Calculated properties

At the DFT-HSE06 level, BeSi2B2 (P63mc) shows a theoretical band gap of 0.76 eV.
At the DFT-r2SCAN level, Na6Ga2O4(O2)2He (P1) (no spin) shows a density of 3.09 g/cm³ and a cohesive energy of 3.46 eV/atom.
According to r²SCAN+rVV10, rhombohedral Mo$_7$AgTe$_3$Se$_{11}$ (R3) has a formation energy of -0.53 eV per atom.
At the r²SCANh level, tetragonal MoPtO$_4$ (I$\bar{4}$) shows a theoretical least direct gap of 2.62 eV, a density of 6.21 g/cm³ and an energy above competing phases of 60 meV/atom.
At the the study of a defect (r²SCAN, against HSE06's band edges, with one trapped carrier's self-interaction removed) level, Be on the Ga site in orthorhombic Ga$_2$MgSiN$_4$ (Pmn2$_1$) shows a defect's formation energy in mid-gap, under the growth that favours it of 1.22 eV.
At the DFT-PBEsol level, hexagonal Be$_3$Fe$_2$W (P6/mmm) shows a volume of 9.9 Å³ per atom.
At the r²SCAN+rVV10 level, orthorhombic Ag$_2$BaSiS$_4$ (I222) shows a volume of 22.6 Å³ per atom.
According to evGW0, chalcopyrite AlLiTe$_2$ has a theoretical band gap of 3.87 eV.
According to DFT-r2SCAN, the (0001) surface of NaZr3O2N2 (P63/mmc) has a surface energy of 0.72 J/m².
At the r²SCAN+rVV10 level, triclinic HgOS (P1) shows a magnetic moment of 0.00 μB per atom.
According to DFT-r2SCAN, hexagonal InPtLa (P$\bar{6}$2m) has a bulk modulus of 94 GPa.
According to DFT-r2SCAN, orthorhombic Co$_2$Mo$_3$Si$_3$ (Cmcm) has a volume of 12.9 Å³ per atom.
According to HSE06 with spin-orbit coupling, Cu2MgSiTe4 (Pmn21) has an excess of the least direct gap over the band gap by HSE06 with spin-orbit coupling of 0.19 eV and a narrowing of HSE06's band gap by spin-orbit coupling of 0.21 eV.
According to r²SCAN+rVV10, monoclinic Hf$_2$AgTe$_4$ (P2/m) has a volume of 28.0 Å³ per atom.
According to DFT-r2SCAN, hexagonal NiThGe (P6$_3$/mmc) has a mean energy of a set of vacancies of 2.19 eV.
At the optB86b-vdW level, rhombohedral BaTl$_2$Te$_2$ (R$\bar{3}$m) shows a magnetic moment of 0.00 μB per atom.
At the DFT-r2SCAN level, cubic Ba$_4$GeP$_4$ (P$\bar{4}$3n) shows a bulk modulus of 43 GPa.
According to DFT-r2SCAN, a (100)-oriented surface of tetragonal Ge$_5$Te$_2$S$_8$ (I$\bar{4}$) has a surface energy of 0.41 J/m².
According to DFT-HSE06, trigonal Ta$_7$Y$_3$O$_{22}$ (P312) has a theoretical band gap of 5.31 eV.
According to DFT-r2SCAN, tetragonal SnGe$_2$Se$_6$ (I$\bar{4}$2d) has a formation energy of -0.33 eV per atom.
According to DFT-r2SCAN, orthorhombic NbTaIn$_2$O$_6$ (Imm2) has a volume of 14.9 Å³ per atom.
At the r²SCAN+rVV10 level, a (001)-oriented surface of tetragonal K$_5$C$_2$N$_4$Br (I4/mmm) (remark: may be polar) shows a surface energy of 0.99 J/m².
According to DFT-r2SCAN, orthorhombic Ru$_2$BaAs$_2$ (Fddd) has a formation energy of -0.70 eV per atom.
At the DFT-r2SCAN level, trigonal Th$_2$YKO$_6$ (P$\bar{3}$m1) shows a magnetic moment of 0.00 μB per atom.